Simulation summary

Formula	Symmetry	System	Theory	Remark	Result
Hf3Nb3B4	Amm2, No. 38	-	HISS	-	volume 13.5 Å³ per atom
Sr4IrPd(001) surface	C2/c, No. 15	12.8 Å film	r²SCAN+SOC	doubtful: it includes the strain energy of another functional's geometry	surface energy 0.39 J/m²
BaIr2Sn2	I4/mmm, No. 139	-	PET-MAD-S 1.6 (machine-learned potential)	-	elastic constant C44 43.99 GPa; Poisson's ratio (Hill average) 0.270; longitudinal speed of sound in a polycrystal 3.492 km/s; transverse speed of sound in a polycrystal 1.959 km/s; elastic Debye temperature 225.0 K
Ba3MgO	Pm-3m, No. 221	substitutional Sn impurity at the Mg site (Sn_{Mg}), 1 in 8	r²SCAN+rVV10	doubtful: it includes the strain energy of another functional's geometry	substitution energy -2.25 eV